{"formula": "In4As3P", "sg": "Pmm2, orthorhombic", "case": "interstitial hydrogen (H_i)", "xc": "r²SCAN+rVV10", "remark": "may include the filling of a band", "Eb of one added H atom [eV]": -1.62}